Calculated properties

Compound	Symmetry	Method	Result
SrHgS2 (strontium mercury sulfide)	C2/m	HSE06 hybrid DFT	net spin moment 0.00 μ_B/atom
ZrCu3Si2 (zirconium copper silicide)	P4/nmm	r2SCAN meta-GGA	E_form -0.34 eV atom⁻¹